Simulation summary

FeSi (Pm-3m), -1% uniaxial strain along [001]; MS2; near-Fermi-level density of states (DOS, window half-width ≈ 0.2 eV): 0.086 states/eV per atom; E_strain: 1.351 meV/atom; σ_uniaxial (tensile > 0): -4.812 GPa
rhombohedral MgMnPd2 (R-3m, no. 166); GGA-PBEsol; net magnetic moment μ: 0.0 μ_B/atom
tetragonal TiFe2Sn (P4/mmm, no. 123); r²SCAN; E_f: 0.0 eV per atom
tetragonal Ba6SiGeO2 (I-42m, no. 121), -1.5% axial strain in the [110] direction; HSE; calculated energy gap: 0.3 eV
RhAg2Cu3 (P3m1); GGA-PBEsol; volume: 14 Å³ per atom
hexagonal Sn2GePb (P-6m2, no. 187); r²SCAN; a-axis lattice constant: 4.533 Å; lattice parameter c: 15.07 Å; volumetric mass density: 6.405 g/cc; mean nearest-neighbour (NN) spacing: 2.722 Å; distance from lead to the closest atom in its first coordination shell: 2.854 Å; maximum first-shell bond length around lead: 2.979 Å
tetragonal Sc4FeAl3 (P4/mmm, no. 123); r²SCAN; E_f: -0.4 eV per atom
monoclinic PdNi7Si8 (Cm, no. 8), +1% (010) biaxial strain; r²SCAN; maximum first-shell bond length around nickel: 2.740 Å; (010) out-of-plane strain: -1.507 %